First-principles data

r2SCAN gives rhombohedral EuNb₂V₂O₁₁ (space group R3̄m) a mean net atomic charge of Eu from Bader analysis of 1.86 e, a mean net atomic charge of Nb from Bader analysis of 2.92 e, a mean net atomic charge of V from Bader analysis of 2.27 e and a mean net atomic charge of O from Bader analysis of -1.11 e.
r2SCAN+rVV10 predicts that SrRhSi (space group P4/nmm) has a wavelength of the dip in reflectivity of 420 nm and a reflectance at the dip minimum of 30 %.
r2SCAN gives HgMoO4 (space group C2/c) an avg. Bader vol. (Hg) of 19.5 Å3, an avg. Bader vol. (Mo) of 9.2 Å3 and an avg. Bader vol. (O) of 13.5 Å3.
r2SCAN predicts that orthorhombic YZr₂Al (space group Cmcm) has a wavelength of the dip in reflectivity of 550 nm and a reflectance at the dip minimum of 48 %.
r2SCAN predicts that orthorhombic La₃Pd₂Pt₂Ge₄ (space group Immm) has a bare Drude plasma energy of 3.53 eV, a minimum Drude plasma frequency over polarization directions of 2.95 eV, a lowest volume plasmon energy Ep of 12.78 eV, a solar absorptance at zero transmittance of 48 %, a visible light transmittance of a 10 nm film of 43 % and a width of the photon-energy range with hyperbolic dispersion of 0.00 eV.
r2SCAN predicts that monoclinic La₃MgPt (space group C2/m) has a bulk modulus of 36 GPa.
HSE06 predicts that triclinic Mn₅Ti(PO₄)₆ (space group P1) has a calculated band gap of 1.91 eV.
r2SCAN+U predicts that orthorhombic Sr₄CrRuO₈ (space group Cmmm) has an effective DOS Nv (T = 300 K) of 2e+20 cm^-3, an energy offset ΔE to the next same-spin valence band of 0.00 eV and an energy distance to the opposite-spin VBM of 0.22 eV.
HSE06 gives monoclinic copper(II) orthophosphate (space group P2₁/c) a calculated Eg^dir of 3.72 eV.
r2SCAN+rVV10 predicts that orthorhombic Sm₃Bi₇ (space group Immm) has a Sm 5d orbital occupancy per atom of 2.2, a DOS-weighted average of E − EF over occupied Sm 5d states of -1.87 eV, a Bi 6s orbital occupancy per atom of 1.8, a DOS-weighted average of E − EF over occupied Bi 6s states of -10.55 eV, a Bi 6p orbital occupancy per atom of 3.3 and a DOS-weighted average of E − EF over occupied Bi 6p states of -2.19 eV.
r2SCAN gives W2Ni3Ir4 (space group C2/m) a calculated band gap of 0.00 eV.
r2SCAN gives Ra2Cu2CmNbO8 (space group P4/mmm) an electron effective mass m* of 1.00 m0.
r2SCAN gives monoclinic Na₃YPu₂S₆ (space group C2/m) a m*h,a of 1.2 m0, a b-axis hole mass mh,b of 3.1 m0 and an out-of-plane hole effective mass (⊥ ab) of 15 m0.
r2SCAN predicts that orthorhombic ScTi (space group Pbcm) has a maximum local spin magnetic moment μ_spin within a sphere of 0.63 μ_B and an energy of the lowest competing magnetic order relative to the lowest altermagnetic order of -12 meV per magnetic atom.
r2SCAN gives orthorhombic CsNa₂LiH₄ (space group Cmcm) a calculated band gap of 3.62 eV.
r2SCAN gives monoclinic Cs₂IrH₄F₁₀ (space group P2₁/c) a magnetization of 0.046 T.